Calculated properties

TaRu5Al4 in #2, Al_Ru× (next to 6 Al, 6 Ru and 2 Ta), 30-atom host supercell by r²SCAN -> electronic density of states near the Fermi level (within about 0.4 eV) 0.383 states/eV per atom
La2IrAu3Ga4 in #115, Au_Ga× (site 2 of 3), 30-atom host supercell by r²SCAN+rVV10 -> electronic density of states near the Fermi level (within about 0.4 eV) 0.526 states/eV per atom